Rb3LiHf11Te24 (P-1) by r2SCAN+rVV10 -> G 16 GPa, E-modulus 40 GPa
FeNi3Ge4 (Pm) by r2SCAN -> G 64 GPa, E-modulus 165 GPa
GaAl15C4O16 (Pm) by r2SCAN -> G 72 GPa, E-modulus 183 GPa
LiZnGaAs2 (P-4m2) by r2SCAN -> G 45 GPa, E-modulus 110 GPa
LiZr3Zn4 (Im-3m) by r2SCAN -> G 36 GPa, E-modulus 96 GPa
Ti4Ag4C3 (R-3m) by r2SCAN -> G 72 GPa, E-modulus 184 GPa
CsYIr4Ge2Si2 (P4/mmm) by r2SCAN -> G 52 GPa, E-modulus 126 GPa
KNb3Cl8 (P3m1) by r2SCAN+rVV10 -> G 15 GPa, E-modulus 38 GPa
CaMg2B30C6N24 (P-3) by r2SCAN -> G 82 GPa, E-modulus 201 GPa
CeTaC2 (Pnma) by r2SCAN -> G 111 GPa, E-modulus 279 GPa
VW8O25 (P-1) by r2SCAN -> G 73 GPa, E-modulus 192 GPa
GaHfTe (P4/nmm) by r2SCAN -> G 58 GPa, E-modulus 144 GPa
FeCoSi2 (P2_1) by r2SCAN -> G 145 GPa, E-modulus 361 GPa
Sc2Hf5O13 (P-1) by r2SCAN+rVV10 -> G 110 GPa, E-modulus 283 GPa
LiTaB3 (R-3m) by r2SCAN+rVV10 -> G 66 GPa, E-modulus 159 GPa
CaYAlO4 (Aem2) by r2SCAN -> G 104 GPa, E-modulus 259 GPa
CuBe2AlS4 (I-4) by r2SCAN -> G 52 GPa, E-modulus 132 GPa
TaNbIr (Cmmm) by r2SCAN -> G 122 GPa, E-modulus 316 GPa
BaNiO2 (Cmcm) by r2SCAN+U -> G 31 GPa, E-modulus 83 GPa
Ba4N2Cl (R-3m) by r2SCAN+rVV10 -> G 6 GPa, E-modulus 18 GPa
Ce8BiTh3O24 (P2/m) by r2SCAN -> G 71 GPa, E-modulus 190 GPa
NaSn2F9 (P-3c1) by r2SCAN -> G 17 GPa, E-modulus 40 GPa
bismuth niobate (P2/c) by r2SCAN -> G 55 GPa, E-modulus 144 GPa
YScGa2 (Cmcm) by r2SCAN -> G 45 GPa, E-modulus 112 GPa